First-principles data

Calculations on an extra Ag atom in amorphous Si4O5N2 (Fermi level at mid-gap) with PBEsol on r²SCAN geometries (remark: not checked against measurements; a learned potential made the glass) yield a most stable charge state of 1 e. Calculations on He interstitial at the Si-core Lomer dislocation in cubic SiC (space group F-43m) (Burgers vector 1/2⟨110⟩, line along ⟨110⟩, glide plane (001), core structure: 5/7 ring, one defect per 12.3 Å of line) with HSE06 on r²SCAN geometries (remark: not checked against measurements; the crystal between the cell's cores is strongly sheared) yield a most stable charge state (at the core, Fermi level at mid-gap) of 0.00 e and a most stable charge state (in the bulk, Fermi level at mid-gap) of 0.00 e.